Task: estimate the r²SCAN+rVV10 result for an inhibitor layer of N,N-dimethylaniline (bound by PhNMe2 → C8H10N* + ½ H2) on bare Ru(0001) slab (1.57 nm² surface unit cell, packing density 0.6 molecules/nm²).
Answer: mean d(N-Ru) of the bonds to the surface 2.18 Å, mean d(C-Ru) of the bonds to the surface 2.30 Å, average Bader charge on each molecule's largest adsorbed fragment -0.55 e and inhibitor-induced change in the dipole moment of the cell, relative to the uninhibited surface, positive if its positive end points away from the surface 0.91 e Å